With harmonic transition-state theory on optB88-vdW//rev-vdW-DF2, we obtain for the reaction Ir(MeCp)(cod)* → Ir(cyclo[CH2CH2CHCHCH2CHCHCH])(MeCp)* + H* on Ir(100) (cod: 1,5-cyclooctadiene) (remark: the same calculation in rev-vdW-DF2 missed its lab check on barriers) a log10(k1/s⁻¹), forward step, T = 200 °C of 7.7, a log10(k1/s⁻¹), forward step, T = 300 °C of 8.7, a log10(k1/s⁻¹), forward step, T = 400 °C of 9.3 and a log10 of the reaction probability per gas-surface collision at 300 °C of 0.0. Calculations on H loss from Si3H8* to give SiH3SiH2SiH2* and H* on the Si-terminated (110) facet of Mo3Si already carrying 8.9 Si adatoms per nm² (surface cell area 1.35 nm²) with optB88-vdW//rev-vdW-DF2 (remark: not checked against measurements) yield a reaction energy for separately adsorbed reactants and products of -0.70 eV. Calculations on a top Zr atom (originally bonded to 6 F; already out on the surface, 6.4 Å from its lattice site) carrying 2 PEt3 on fluorinated m-ZrO2(-111) with 18.0 F/nm² (surface: rebuilt, cell area: 1.33 nm²) with r2SCAN+rVV10 (remark: crowded by its periodic images; the surface has many rebuilt forms, and lower ones may exist; the surface is metastable, as it has a lower form) yield a Bader atomic charge of Zr of 2.66 e, a sum of the Bader charges of the ligands of 0.48 e, a Δz of the Zr atom (positive outward) of -0.08 Å, a d_min(Zr–surface) of 2.15 Å and a no. of Zr-surface bonds left of 3. With DFT-r2SCAN, we obtain for an In atom (bonded to 5 O; 3.89 Å from the defect) at an O vacancy (charge +2; the missing O was bonded to 4 In; nearest metals In at 2.3 Å, In at 2.5 Å, In at 2.5 Å, In at 2.7 Å and In at 3.7 Å) in amorphous In2O3 (remark: not checked against measurements; a learned potential made the glass; without the cell's charged background, about 0.2 eV higher per unit of positive charge; with the core hole its sign may differ) an initial-state In 1s core-level binding energy shift relative to the In average in the defect-free film of 0.14 eV and an initial-state In 1s core-level binding energy shift relative to the same atom in the defect-free structure of 0.04 eV. Calculations on an O atom (bonded to 1 In and 2 Ga; 2.98 Å from the defect) at an O vacancy with one H 2.1 Å away (charge -1; as H on metal; the missing O was bonded to 2 In, 1 Ga and 1 Zn; the metals nearest to the vacant site are In at 1.3 Å, In at 2.1 Å, Ga at 2.3 Å, Zn at 2.7 Å and Ga at 3.4 Å) in a-InGaZnO4 model prepared by cooling at 3 K/ps with HSE06 on r2SCAN geometries (remark: such values missed their lab check; a learned potential made the glass; metals trap two of the electrons, and in HSE06 such forms are almost never as stable as charge +1) yield an electric quadrupole coupling constant C_Q of the O-17 nucleus of 4.02 MHz. Calculations on the gas-phase dissociation P(NMe2)3 → P(NMe2)2 + NMe2 with CCSD(T)//ωB97X-D3(BJ) (remark: not checked against measurements) yield a bond dissociation energy at 0 K of 3.01 eV. Calculations on a complex of interstitial H and a C vacancy (H_{i}–V_{C}) in C [Fd-3m] (μ_tot(q = +1) = 0 μB, μ_tot(q = 0) = 1 μB) with DD-r2SCAN (remark: may be a broken-symmetry spin state; such values missed their lab check) yield a vertical photoluminescence energy for electron capture at charge +1 of 4.97 eV, a vertical photoionization energy for electron emission from charge state 0 of 5.25 eV, a vertical emission energy for radiative capture of a hole by the defect in charge state 0 of 0.33 eV and a vertical photoionisation energy for hole release from charge state +1 of 0.62 eV. Calculations on TaI5* → TaI4* + I* on Ta-precovered, Si-terminated TaSi2(10-12) (17.7 Ta/nm²) (surface cell area 1.53 nm²) with RPBE//rev-vdW-DF2 (remark: the layer has a lower arrangement that the search missed; the surface itself rearranges; only an estimate, as no saddle converged; a reactant or product has no intact minimum) yield a saddle-point energy with respect to the gaseous reactant of -6.01 eV.